Computed values

Al2Ag2SSe3 (C2), uniaxial [100] strain of +3.6% by HSE12 → computed minimum direct energy gap 2.766 eV
PdRuSc2 (P4/mmm) by PBEsol (remark: without LO-TO splitting) → highest optical phonon frequency at Γ 325 1/cm